one V atom on free-standing monolayer 1H-MoS2 with one Mo vacancy
functional: r²SCAN+rVV10
remark: not checked against measurements; a trap on the path costs more to leave; leaving the opening costs more
through-sheet diffusion barrier from where the atom lands: 0.02 eV

single Mg atom on suspended single-layer 1T-HfS2 with one V_S in the top face
functional: rev-vdW-DF2 on r²SCAN+rVV10 geometries
remark: not checked against measurements; may not be converged; assumes that the spin changes freely
through-sheet diffusion barrier from above, starting at the landing site: 2.90 eV
activation energy for passing through the sheet from below, starting from the landing site: 2.21 eV

one Mg atom on a free-standing 1H-WSe2 sheet with a WSe3 vacancy complex cut from the top side, three Se neighbours of the missing W being absent
functional: rev-vdW-DF2 on r²SCAN+rVV10 geometries
remark: not checked against measurements; leaving the opening costs more
through-sheet diffusion barrier from above, starting at the landing site: 0.40 eV
activation energy for passing through the sheet from below, starting from the landing site: 0.05 eV

single Cu atom on freestanding 1H-MoTe2 monolayer with an Te divacancy formed by removing the top and bottom Te atoms of one column
functional: r²SCAN+rVV10
remark: not checked against measurements; leaving the opening costs more
through-sheet diffusion barrier from where the atom lands: 0.77 eV

one Na atom on free-standing pristine monolayer h-BN, at 6% biaxial tension
functional: r²SCAN+rVV10
remark: not checked against measurements
through-sheet diffusion barrier from where the atom lands: 6.68 eV

one Hf atom on a free-standing 1H-WS2 sheet with an isolated W vacancy
functional: r²SCAN+rVV10
remark: not checked against measurements; the atom falls into the opening, which then holds it; leaving the opening costs more
through-sheet diffusion barrier from where the atom lands: 0.00 eV

lone cobalt adatom on suspended monolayer 1H-WSe2 with one oxygen dopant replacing an Se atom of the upper face
functional: r²SCAN+rVV10
remark: not checked against measurements; assumes that the spin changes freely
through-sheet diffusion barrier from above, starting at the landing site: 1.57 eV
activation energy for passing through the sheet from below, starting from the landing site: 1.58 eV
permeation barrier across the sheet, referenced to the lowest-energy site: 1.68 eV

Pt single atom + V_S(top) in free-standing 1H-MoS2 monolayer
functional: HSE06+rVV10 on r²SCAN+rVV10 geometries
remark: not checked against measurements; assumes that the spin changes freely
through-sheet diffusion barrier from above, starting at the landing site: 5.45 eV
activation energy for passing through the sheet from below, starting from the landing site: 2.64 eV